Relaxed structures from a DFT study of these cases:
- a C dangling bond (backed by three Si) with added SH near the interface of SiO2 on the polar faces of 4H-SiC
- a C dangling bond (backed by three Si) near the interface of SiO2 on the polar faces of 4H-SiC

They can include metastable forms and reference structures, such as a clean host or a free molecule. Learned potentials proposed many of the starting structures, and made any amorphous part.

A periodic cell (C91H8O63SSi120, charge +1, net moment 1 μB), relaxed in r2SCAN:
283
Lattice="11.0972 0 0 -0.4268 11.089 0 -0.8096 0.6209 25.9901" pbc="T T T"
C 4.08 4.652 0.48
C 3.183 7.655 0.571
C 7.983 1.09 0.727
C 4.948 1.664 0.668
C 0.985 5.347 0.721
C 6.173 6.904 0.696
C 8.297 9.099 0.699
C 2.328 10.603 0.734
C 10.875 0.18 0.782
C 1.9 2.429 0.762
C 10.011 3.13 0.799
C 7.047 3.931 0.778
C 9.18 6.098 0.795
C 0.143 8.354 0.783
C 5.318 9.859 0.768
Si 2.778 5.883 1.148
Si 3.642 2.928 1.242
Si 5.745 5.158 1.294
Si 7.863 7.383 1.348
Si 4.882 8.132 1.32
Si 1.921 8.857 1.305
Si 7.038 10.378 1.271
Si 1.484 0.71 1.394
Si 6.609 2.213 1.356
Si 0.617 3.619 1.395
Si 8.734 4.354 1.425
Si -0.229 6.6 1.439
Si 9.968 9.589 1.427
Si 4.045 11.077 1.367
Si 9.643 1.428 1.506
C 2.761 5.877 3.104
C 6.607 2.186 3.237
C 3.631 2.933 3.163
C 5.736 5.148 3.187
C 7.887 7.359 3.219
C 4.882 8.107 3.2
C 1.904 8.836 3.198
C 7.042 10.353 3.186
C 4.041 11.066 3.239
C 1.484 0.707 3.264
C 9.61 1.434 3.334
C 0.628 3.648 3.263
C 8.738 4.396 3.278
C -0.224 6.61 3.276
C 10.003 9.572 3.28
Si 5.319 3.421 3.848
Si 2.353 4.16 3.824
Si 4.455 6.375 3.82
Si 1.507 7.105 3.839
Si 6.595 8.611 3.833
Si 6.176 0.464 3.867
Si 3.197 1.213 3.866
Si 0.221 1.931 3.93
Si 8.303 2.668 3.907
Si 10.45 4.874 3.903
Si 7.441 5.633 3.861
Si 9.585 7.848 3.896
Si 3.61 9.339 3.859
Si 0.632 10.066 3.885
Si 8.726 10.8 3.915
C 5.321 3.411 5.743
C 2.35 4.156 5.731
C 7.446 5.63 5.745
C 4.459 6.373 5.72
C 1.497 7.102 5.733
C 6.595 8.596 5.728
C 6.175 0.447 5.753
C 3.192 1.203 5.761
C 0.208 1.927 5.797
C 8.303 2.663 5.777
C 10.449 4.881 5.771
C 9.589 7.838 5.768
C 3.61 9.331 5.75
C 0.631 10.059 5.772
C 8.728 10.789 5.785
Si 1.49 0.698 6.412
Si 9.585 1.427 6.4
Si 6.59 2.167 6.388
Si 3.62 2.922 6.394
Si 0.648 3.658 6.39
Si 8.732 4.393 6.382
Si 5.734 5.141 6.367
Si 2.768 5.873 6.384
Si -0.21 6.609 6.378
Si 7.869 7.359 6.37
Si 4.889 8.095 6.372
Si 1.913 8.825 6.393
Si 10.017 9.563 6.406
Si 7.019 10.308 6.404
Si 4.042 11.053 6.396
C 5.731 5.137 8.245
C -0.207 6.608 8.248
C 7.867 7.359 8.24
C 1.484 0.695 8.295
C 9.582 1.417 8.265
C 6.586 2.151 8.265
C 3.619 2.911 8.287
C 0.649 3.654 8.262
C 8.735 4.384 8.252
C 2.764 5.867 8.278
C 4.892 8.089 8.264
C 1.912 8.82 8.278
C 10.017 9.561 8.284
C 7.019 10.304 8.29
C 4.04 11.044 8.288
Si 6.996 3.883 8.848
Si 9.167 6.139 8.837
Si 7.878 0.942 8.927
Si 4.887 1.675 8.948
Si 1.915 2.425 8.933
Si 10.044 3.132 8.862
Si 4.038 4.633 8.926
Si 1.058 5.372 8.919
Si 6.168 6.856 8.897
Si 3.194 7.59 8.923
Si 0.203 8.326 8.91
Si 8.302 9.071 8.913
Si 5.313 9.807 8.931
Si 2.336 10.546 8.923
Si -0.659 11.291 8.919
C 10.053 3.113 10.72
C 6.987 3.867 10.697
C 9.166 6.137 10.683
C 7.881 0.94 10.834
C 1.911 2.428 10.835
C 4.041 4.628 10.83
C 1.055 5.362 10.825
C 6.17 6.848 10.791
C 3.197 7.586 10.826
C 0.197 8.314 10.797
C 8.3 9.063 10.803
C 5.313 9.801 10.832
C 2.33 10.542 10.808
C -0.665 11.293 10.807
C 4.883 1.668 10.873
Si 8.735 4.372 11.119
Si 1.475 0.693 11.42
Si 5.774 5.11 11.405
Si -0.254 6.579 11.41
Si 7.885 7.316 11.402
Si 1.901 8.816 11.43
Si 10.016 9.56 11.411
Si 9.589 1.442 11.469
Si 6.608 2.18 11.465
Si 3.604 2.918 11.51
Si 0.606 3.639 11.467
Si 2.767 5.862 11.467
Si 4.905 8.076 11.476
Si 7.025 10.295 11.453
Si 4.024 11.014 11.49
C 8.739 4.35 12.842
C 1.478 0.689 13.275
C 5.817 5.091 13.285
C -0.282 6.545 13.309
C 7.903 7.282 13.295
C 1.881 8.807 13.302
C 10.018 9.569 13.279
C 7.026 10.287 13.339
C 9.584 1.461 13.448
C 6.621 2.185 13.398
C 0.565 3.637 13.416
C 2.784 5.87 13.371
C 4.921 8.063 13.417
C 4.02 10.99 13.409
C 3.584 2.932 13.469
Si 7.638 5.45 13.817
Si 8.357 2.89 13.902
Si 10.197 4.804 13.868
Si 4.554 6.307 13.941
Si 1.422 7.085 13.91
Si 9.599 7.825 13.863
Si 0.62 10.055 13.895
Si 6.172 0.43 13.972
Si 3.165 1.158 13.973
Si 0.226 1.885 14.004
Si 5.348 3.421 13.977
Si 2.246 4.203 14.05
Si 6.663 8.534 13.978
Si 3.559 9.222 14.047
Si 8.731 10.783 13.956
C 8.721 4.419 15.168
H 1.26 7.161 15.357
O 9.542 7.947 15.494
O 0.673 10.218 15.54
O 6.065 0.397 15.587
O 2.958 1.036 15.605
O 5.508 3.625 15.61
O 4.782 6.164 15.573
O 6.986 8.56 15.611
O 8.733 10.512 15.59
O 0.428 1.668 15.665
O 1.981 4.475 15.665
O 3.334 8.927 15.664
Si 1.53 0.551 16.227
Si 8.483 8.997 16.154
H 8.703 4.458 16.254
Si 5.171 4.91 16.538
Si 6.217 0.697 17.15
H 10.387 1.717 17.092
Si 2.379 5.113 17.108
O 2.421 6.729 17.112
Si 3.072 8.22 17.117
O 7.439 1.732 17.332
O 3.862 4.554 17.419
O 4.874 1.402 17.73
O 6.255 5.269 17.678
O 8.74 8.905 17.724
O 4.526 8.141 17.811
O 1.209 11.493 17.826
O 6.072 10.358 17.878
O 10.011 1.478 17.952
O 2.076 9.087 18.056
O 1.474 4.539 18.325
Si 8.6 2.087 18.395
O 8.696 3.708 18.54
O 8.921 6.406 18.72
Si 5.566 9.027 18.657
Si 8.376 7.92 18.95
Si 1.455 10.303 18.92
Si 4.525 2.168 19.115
O 6.767 8.028 19.084
O 2.948 2.507 19.203
Si 5.845 5.003 19.265
O 5.432 3.45 19.402
Si 8.663 5.004 19.509
Si 1.849 3.604 19.609
O 0.033 9.986 19.614
O 8.173 1.368 19.787
H 4.803 5.904 19.75
O 4.839 9.526 20.002
O 0.482 2.923 20.164
O 7.188 5.169 20.16
O 2.467 10.634 20.164
O 4.939 1.132 20.278
O 9.067 8.487 20.288
O 9.74 4.766 20.689
Si 4.017 10.74 20.657
Si -0.995 9.612 20.795
O 2.459 4.482 20.859
Si 8.655 1.058 21.289
Si -0.545 3.498 21.294
O 9.229 10.864 21.338
O 1.096 6.542 21.662
O 9.528 2.347 21.773
O -0.144 8.938 22.018
Si 1.675 5.095 22.133
O 7.307 0.837 22.196
O 4.424 10.664 22.227
O 0.406 4.112 22.484
Si 0.324 7.545 22.664
O 10.059 6.729 23.141
Si 5.606 11.397 23.064
O 2.563 5.311 23.475
O 1.419 7.763 23.85
O 5.303 1.402 23.993
O 8.818 4.479 24.028
O 6.14 10.334 24.168
O 4.344 3.688 24.265
O 5.052 6.059 24.28
O 6.886 8.1 24.348
O 4.058 8.361 24.259
O 2.302 10.132 24.281
O 8.545 10.891 24.258
O 0.013 11.4 24.308
O 2.693 1.634 24.36
O 9.948 2.283 24.414
Si 9.66 5.823 24.4
Si 3.722 5.123 24.584
H 7.597 7.364 24.66
Si 2.499 8.593 24.698
Si 4.162 2.192 24.784
Si 5.313 7.546 24.843
Si 7.499 9.772 24.84
Si 10.112 0.763 24.908
Si 1.517 11.389 24.878
Si 8.808 3.215 25.066
S -1.038 8.819 25.065
O 7.507 2.173 25.316
O -0.076 5.709 25.286
O 8.468 6.586 25.308
H 1.008 3.057 25.657
H 6.281 4.526 25.674
H 4.484 10.494 25.665

A periodic cell (C91H8O63SSi120, charge +1, net moment 1 μB), relaxed in HSE06:
283
Lattice="11.0972 0 0 -0.4268 11.089 0 -0.8096 0.6209 25.9901" pbc="T T T"
C 4.058 4.662 0.505
C 3.148 7.652 0.58
C 4.937 1.66 0.667
C 6.158 6.898 0.711
C 8.266 9.087 0.716
C 10.842 0.174 0.79
C 7.954 1.09 0.755
C 1.883 2.417 0.781
C 10.002 3.104 0.816
C 7.033 3.933 0.793
C 0.975 5.325 0.75
C 9.195 6.118 0.794
C 5.292 9.854 0.795
C 2.3 10.595 0.765
C 0.126 8.332 0.895
Si 3.629 2.927 1.249
Si 2.765 5.876 1.184
Si 5.732 5.165 1.306
Si 4.871 8.119 1.332
Si 7.015 10.374 1.298
Si 1.454 0.703 1.411
Si 6.589 2.215 1.379
Si 0.603 3.6 1.422
Si 8.731 4.353 1.42
Si 7.847 7.371 1.356
Si 1.935 8.86 1.377
Si 9.933 9.591 1.435
Si 4.028 11.079 1.382
Si 9.618 1.416 1.529
Si -0.231 6.564 1.524
C 2.749 5.873 3.129
C 3.618 2.927 3.172
C 5.723 5.142 3.202
C 7.877 7.35 3.234
C 4.869 8.1 3.215
C 1.902 8.83 3.244
C 7.027 10.346 3.206
C 1.465 0.697 3.279
C 6.59 2.184 3.255
C 0.615 3.635 3.286
C 8.732 4.395 3.28
C -0.225 6.592 3.337
C 9.991 9.559 3.289
C 4.027 11.065 3.254
C 9.595 1.423 3.354
Si 2.342 4.151 3.839
Si 4.447 6.37 3.837
Si 6.585 8.601 3.844
Si 6.163 0.461 3.881
Si 3.182 1.209 3.877
Si 0.206 1.921 3.947
Si 8.29 2.665 3.913
Si 5.304 3.418 3.861
Si 10.439 4.858 3.931
Si 7.43 5.627 3.87
Si 1.505 7.095 3.878
Si 9.57 7.837 3.915
Si 3.61 9.337 3.884
Si 0.616 10.059 3.904
Si 8.713 10.788 3.929
C 2.341 4.149 5.742
C 4.45 6.367 5.732
C 6.585 8.588 5.737
C 6.165 0.441 5.763
C 3.181 1.196 5.77
C 0.197 1.918 5.81
C 8.292 2.657 5.783
C 5.308 3.405 5.753
C 10.438 4.869 5.792
C 7.438 5.621 5.753
C 1.493 7.096 5.759
C 9.58 7.831 5.783
C 3.604 9.326 5.768
C 0.62 10.051 5.786
C 8.718 10.779 5.795
Si 1.48 0.691 6.421
Si 9.574 1.419 6.405
Si 6.58 2.161 6.393
Si 3.61 2.915 6.402
Si 0.639 3.649 6.4
Si 8.72 4.384 6.392
Si 5.725 5.134 6.373
Si 2.762 5.864 6.398
Si -0.219 6.6 6.389
Si 7.858 7.351 6.377
Si 4.882 8.088 6.383
Si 1.906 8.82 6.406
Si 10.007 9.555 6.417
Si 7.008 10.3 6.411
Si 4.033 11.049 6.406
C 5.723 5.13 8.249
C 7.858 7.351 8.243
C 1.477 0.688 8.301
C 9.573 1.409 8.267
C 6.577 2.144 8.267
C 3.611 2.903 8.292
C 0.643 3.646 8.268
C 8.727 4.375 8.259
C 2.757 5.859 8.286
C -0.214 6.6 8.254
C 4.884 8.082 8.27
C 1.905 8.814 8.287
C 10.009 9.554 8.29
C 7.01 10.297 8.293
C 4.032 11.038 8.293
Si 6.987 3.874 8.847
Si 9.159 6.132 8.835
Si 7.87 0.935 8.928
Si 1.908 2.418 8.937
Si 10.038 3.122 8.862
Si 4.032 4.625 8.929
Si 1.051 5.363 8.923
Si 6.161 6.848 8.899
Si 3.187 7.582 8.927
Si 0.196 8.318 8.913
Si 8.293 9.063 8.913
Si 5.305 9.8 8.932
Si 2.329 10.539 8.927
Si -0.667 11.284 8.921
Si 4.88 1.668 8.952
C 10.05 3.103 10.716
C 6.979 3.858 10.691
C 9.16 6.131 10.677
C 7.875 0.933 10.831
C 1.906 2.421 10.835
C 4.036 4.62 10.828
C 1.05 5.353 10.824
C 6.163 6.841 10.788
C 3.191 7.578 10.825
C 0.191 8.306 10.795
C 8.293 9.055 10.799
C 5.307 9.794 10.829
C 2.325 10.535 10.807
C -0.672 11.286 10.805
C 4.877 1.661 10.872
Si 8.729 4.364 11.1
Si 1.469 0.686 11.414
Si 5.769 5.103 11.397
Si -0.259 6.57 11.403
Si 7.88 7.308 11.393
Si 1.895 8.809 11.424
Si 10.011 9.553 11.402
Si 7.019 10.288 11.445
Si 9.583 1.435 11.465
Si 6.603 2.173 11.46
Si 3.599 2.911 11.507
Si 0.6 3.631 11.464
Si 2.763 5.853 11.461
Si 4.899 8.069 11.471
Si 4.019 11.007 11.486
C 8.736 4.341 12.821
C 1.474 0.682 13.265
C 5.816 5.085 13.272
C -0.286 6.534 13.298
C 7.899 7.271 13.282
C 1.876 8.799 13.293
C 10.014 9.561 13.266
C 7.021 10.28 13.327
C 9.579 1.454 13.437
C 6.618 2.179 13.387
C 0.56 3.63 13.409
C 2.782 5.863 13.362
C 4.918 8.057 13.406
C 4.016 10.982 13.402
C 3.58 2.926 13.461
Si 10.191 4.796 13.849
Si 7.636 5.44 13.796
Si 9.595 7.815 13.845
Si 8.353 2.885 13.881
Si 4.553 6.3 13.927
Si 1.418 7.075 13.897
Si 0.616 10.049 13.881
Si 8.727 10.773 13.939
Si 6.169 0.425 13.962
Si 3.16 1.151 13.961
Si 0.222 1.877 13.994
Si 5.346 3.417 13.963
Si 2.242 4.198 14.041
Si 6.662 8.526 13.96
Si 3.554 9.215 14.036
C 8.717 4.411 15.137
H 1.255 7.147 15.344
O 9.54 7.935 15.473
O 0.669 10.213 15.523
O 6.07 0.399 15.575
O 2.951 1.03 15.588
O 5.509 3.625 15.591
O 4.79 6.158 15.555
O 6.989 8.55 15.588
O 3.326 8.922 15.649
O 8.732 10.497 15.568
O 0.426 1.658 15.651
O 1.982 4.475 15.655
Si 8.483 8.984 16.127
Si 1.527 0.542 16.209
H 8.7 4.45 16.222
Si 5.176 4.907 16.52
Si 6.225 0.694 17.137
H 10.398 1.733 17.071
Si 2.388 5.117 17.092
O 2.423 6.73 17.088
Si 3.069 8.22 17.103
O 7.452 1.721 17.318
O 3.868 4.56 17.4
O 4.89 1.405 17.721
O 6.257 5.256 17.663
O 8.736 8.891 17.695
O 4.521 8.149 17.796
O 1.218 11.479 17.806
O 10.023 1.5 17.93
O 6.068 10.356 17.863
O 2.072 9.076 18.047
O 1.499 4.555 18.324
Si 8.61 2.091 18.376
O 8.697 3.71 18.524
Si 5.566 9.026 18.641
O 8.921 6.409 18.714
Si 8.371 7.92 18.928
Si 1.463 10.298 18.908
Si 4.534 2.165 19.104
O 6.764 8.028 19.06
O 2.96 2.508 19.184
Si 5.848 4.996 19.25
O 5.435 3.446 19.396
Si 8.665 5.004 19.494
Si 1.874 3.611 19.598
O 0.041 9.996 19.604
H 4.808 5.899 19.734
O 8.19 1.364 19.764
O 4.844 9.522 19.987
O 0.502 2.94 20.137
O 7.191 5.162 20.142
O 2.48 10.622 20.149
O 4.937 1.127 20.267
O 9.059 8.509 20.255
Si 4.029 10.732 20.648
O 9.748 4.77 20.667
Si -0.998 9.618 20.772
O 2.49 4.464 20.862
Si 8.674 1.069 21.265
Si -0.527 3.506 21.261
O 9.241 10.872 21.33
O 1.105 6.513 21.605
O 9.551 2.356 21.729
O -0.147 8.914 21.976
Si 1.691 5.08 22.122
O 7.338 0.864 22.187
O 4.471 10.662 22.209
O 0.42 4.103 22.459
Si 0.355 7.528 22.593
Si 5.587 11.509 23.03
O -0.961 6.741 23.208
O 2.534 5.348 23.479
O 5.214 1.572 23.806
O 1.474 7.811 23.754
O 8.782 4.524 24.133
O 4.274 3.742 24.308
O 5.018 6.1 24.292
O 6.758 8.276 24.341
O 4.059 8.401 24.303
O 2.275 10.161 24.305
O 6.088 10.647 24.298
O -0.027 11.415 24.344
O 2.646 1.651 24.398
O 9.758 2.168 24.358
O 8.627 10.578 24.354
Si 9.65 5.863 24.464
Si 3.691 5.185 24.603
Si 2.515 8.623 24.692
Si 4.122 2.232 24.766
Si 5.356 7.587 24.836
Si 10.032 0.681 24.914
Si 7.293 9.761 24.852
Si 1.478 11.404 24.91
Si 8.753 3.194 25.09
H 0.117 7.654 25.212
S -0.683 8.728 25.182
O -0.064 5.642 25.329
O 7.43 2.184 25.368
O 8.629 6.786 25.378
H 0.983 3.047 25.678
H 6.249 4.532 25.689
H 4.465 10.495 25.693

A periodic cell (C91H8O63SSi120), relaxed in HSE06:
283
Lattice="11.0972 0 0 -0.4268 11.089 0 -0.8096 0.6209 25.9901" pbc="T T T"
C 4.068 4.671 0.497
C 3.167 7.658 0.594
C 7.967 1.094 0.743
C 4.944 1.667 0.666
C 0.97 5.336 0.722
C 6.17 6.909 0.706
C 8.288 9.102 0.715
C 10.855 0.176 0.796
C 1.888 2.427 0.777
C 9.997 3.121 0.819
C 7.039 3.938 0.802
C 9.182 6.093 0.815
C 5.305 9.86 0.795
C 2.317 10.605 0.761
C 0.158 8.341 0.881
Si 3.634 2.937 1.238
Si 2.754 5.886 1.156
Si 5.741 5.175 1.296
Si 7.867 7.374 1.341
Si 4.879 8.124 1.325
Si 1.909 8.855 1.336
Si 7.035 10.377 1.285
Si 1.464 0.71 1.403
Si 6.602 2.22 1.369
Si 0.602 3.622 1.403
Si 8.731 4.367 1.448
Si 9.967 9.579 1.432
Si 4.037 11.082 1.376
Si 9.628 1.425 1.519
Si -0.226 6.599 1.468
C 2.747 5.876 3.117
C 3.622 2.932 3.168
C 5.725 5.148 3.199
C 7.879 7.356 3.231
C 4.873 8.104 3.213
C 1.9 8.836 3.227
C 7.031 10.35 3.203
C 1.47 0.703 3.277
C 6.593 2.184 3.252
C 0.615 3.641 3.279
C 8.727 4.384 3.306
C -0.235 6.594 3.309
C 9.992 9.568 3.297
C 4.03 11.068 3.252
C 9.598 1.427 3.352
Si 5.308 3.422 3.849
Si 2.341 4.158 3.824
Si 4.444 6.374 3.822
Si 6.589 8.604 3.834
Si 6.166 0.461 3.871
Si 3.185 1.213 3.867
Si 0.209 1.927 3.935
Si 8.292 2.663 3.915
Si 10.438 4.867 3.917
Si 7.433 5.632 3.865
Si 1.494 7.1 3.85
Si 9.575 7.84 3.9
Si 3.604 9.336 3.867
Si 0.619 10.061 3.892
Si 8.717 10.792 3.921
C 5.311 3.407 5.748
C 2.342 4.151 5.736
C 4.449 6.369 5.726
C 1.491 7.098 5.746
C 6.587 8.591 5.735
C 6.165 0.442 5.761
C 3.183 1.2 5.766
C 0.198 1.921 5.806
C 8.292 2.655 5.789
C 10.441 4.872 5.787
C 7.437 5.625 5.753
C 9.581 7.833 5.779
C 3.604 9.328 5.76
C 0.622 10.054 5.782
C 8.718 10.783 5.795
Si 1.481 0.693 6.411
Si 9.575 1.42 6.399
Si 6.58 2.161 6.386
Si 3.612 2.918 6.391
Si 0.64 3.652 6.389
Si 8.722 4.386 6.382
Si 5.725 5.137 6.363
Si 2.76 5.868 6.383
Si -0.218 6.603 6.376
Si 7.86 7.354 6.367
Si 4.882 8.091 6.37
Si 1.906 8.821 6.392
Si 10.008 9.557 6.405
Si 7.009 10.302 6.402
Si 4.034 11.05 6.394
C 5.723 5.132 8.245
C -0.213 6.602 8.249
C 7.859 7.353 8.24
C 1.478 0.689 8.297
C 9.575 1.41 8.266
C 6.577 2.145 8.265
C 3.612 2.905 8.288
C 0.644 3.647 8.263
C 8.728 4.377 8.256
C 2.757 5.861 8.279
C 4.884 8.083 8.264
C 1.906 8.815 8.28
C 10.01 9.555 8.286
C 7.011 10.299 8.291
C 4.032 11.039 8.289
Si 6.988 3.876 8.839
Si 9.161 6.134 8.827
Si 7.871 0.936 8.921
Si 4.88 1.669 8.944
Si 1.909 2.419 8.929
Si 10.039 3.124 8.854
Si 4.032 4.627 8.919
Si 1.052 5.364 8.913
Si 6.162 6.85 8.89
Si 3.188 7.583 8.917
Si 0.197 8.319 8.904
Si 8.295 9.065 8.905
Si 5.306 9.801 8.925
Si 2.33 10.54 8.918
Si -0.666 11.285 8.913
C 10.051 3.104 10.712
C 6.98 3.859 10.687
C 9.161 6.132 10.672
C 7.876 0.934 10.828
C 1.906 2.421 10.831
C 4.036 4.62 10.823
C 1.051 5.353 10.819
C 6.164 6.841 10.784
C 3.192 7.578 10.82
C 0.193 8.306 10.791
C 8.294 9.056 10.796
C 5.307 9.795 10.826
C 2.326 10.535 10.803
C -0.67 11.286 10.802
C 4.877 1.661 10.87
Si 8.73 4.365 11.093
Si 1.47 0.686 11.408
Si 5.769 5.103 11.389
Si -0.259 6.571 11.396
Si 7.881 7.309 11.386
Si 1.896 8.809 11.418
Si 10.011 9.553 11.396
Si 7.02 10.289 11.44
Si 9.585 1.435 11.459
Si 6.603 2.174 11.453
Si 3.599 2.911 11.502
Si 0.601 3.631 11.457
Si 2.763 5.854 11.454
Si 4.899 8.069 11.464
Si 4.019 11.007 11.481
C 8.737 4.34 12.815
C 1.474 0.681 13.263
C 5.816 5.084 13.267
C -0.286 6.534 13.292
C 7.9 7.271 13.277
C 1.878 8.799 13.29
C 10.014 9.56 13.262
C 7.021 10.279 13.325
C 9.579 1.453 13.436
C 6.619 2.179 13.384
C 0.56 3.628 13.406
C 2.783 5.862 13.356
C 4.918 8.056 13.403
C 4.017 10.982 13.402
C 3.58 2.924 13.46
Si 10.191 4.795 13.842
Si 7.637 5.439 13.79
Si 9.595 7.814 13.839
Si 8.354 2.884 13.876
Si 4.554 6.299 13.921
Si 1.419 7.074 13.892
Si 0.616 10.047 13.877
Si 8.727 10.771 13.937
Si 6.17 0.425 13.96
Si 3.158 1.149 13.962
Si 0.223 1.875 13.992
Si 5.347 3.416 13.959
Si 2.243 4.197 14.035
Si 6.663 8.525 13.956
Si 3.555 9.213 14.034
C 8.718 4.411 15.132
H 1.257 7.146 15.338
O 4.79 6.157 15.549
O 9.541 7.931 15.468
O 0.667 10.207 15.52
O 6.074 0.403 15.574
O 2.946 1.022 15.591
O 5.511 3.626 15.587
O 1.981 4.475 15.648
O 6.99 8.545 15.585
O 3.329 8.92 15.649
O 8.732 10.492 15.566
O 0.426 1.652 15.651
Si 8.485 8.979 16.127
Si 1.523 0.533 16.215
H 8.701 4.449 16.217
Si 5.176 4.907 16.517
Si 6.223 0.694 17.139
H 10.393 1.736 17.071
Si 2.386 5.114 17.088
O 2.426 6.728 17.083
Si 3.072 8.218 17.105
O 7.452 1.715 17.329
O 3.867 4.558 17.393
O 4.885 1.405 17.717
O 6.256 5.26 17.658
O 8.741 8.88 17.694
O 4.522 8.149 17.801
O 1.205 11.461 17.813
O 10.021 1.494 17.928
O 6.065 10.352 17.858
O 2.074 9.07 18.049
O 1.492 4.548 18.31
Si 8.611 2.086 18.387
O 8.695 3.707 18.517
Si 5.57 9.025 18.647
O 8.925 6.399 18.714
Si 8.38 7.912 18.933
Si 1.464 10.285 18.924
Si 4.532 2.166 19.103
O 6.771 8.027 19.057
O 2.961 2.521 19.188
Si 5.854 4.995 19.247
O 5.441 3.445 19.382
Si 8.673 4.994 19.499
Si 1.869 3.623 19.602
O 0.062 9.962 19.646
H 4.814 5.896 19.731
O 8.201 1.365 19.776
O 4.855 9.525 19.993
O 0.506 2.935 20.139
O 7.195 5.158 20.138
O 2.494 10.624 20.146
O 4.943 1.128 20.259
O 9.07 8.491 20.258
O 9.753 4.746 20.666
Si 4.039 10.736 20.658
O 2.476 4.508 20.842
Si -0.992 9.59 20.811
Si 8.677 1.055 21.283
Si -0.516 3.494 21.281
O 9.239 10.854 21.325
O 9.57 2.333 21.744
O 1.086 6.539 21.659
O -0.188 8.896 22.047
Si 1.691 5.105 22.13
O 7.328 0.851 22.177
O 4.47 10.67 22.216
O 0.447 4.09 22.456
Si 0.296 7.497 22.692
Si 5.6 11.489 23.058
O 10.06 6.664 23.16
O 2.567 5.352 23.465
O 5.242 1.568 23.824
O 1.405 7.773 23.852
O 8.819 4.458 24.038
O 4.287 3.741 24.302
O 5.045 6.101 24.29
O 6.78 8.282 24.335
O 4.037 8.37 24.302
O 2.246 10.129 24.305
O 6.081 10.601 24.304
O 8.544 10.769 24.277
O -0.011 11.422 24.341
O 2.676 1.637 24.38
O 9.857 2.223 24.404
Si 9.589 5.844 24.47
H -0.33 9.58 24.512
Si 3.715 5.191 24.599
Si 2.49 8.59 24.718
Si 4.14 2.234 24.769
Si 5.373 7.598 24.827
Si 7.36 9.767 24.842
Si 10.045 0.716 24.922
Si 1.499 11.403 24.911
Si 8.779 3.211 25.079
S -1.04 8.645 25.155
O -0.109 5.648 25.316
O 7.467 2.179 25.356
O 8.403 6.493 25.383
H 0.985 3.055 25.674
H 6.283 4.549 25.699
H 4.477 10.494 25.693
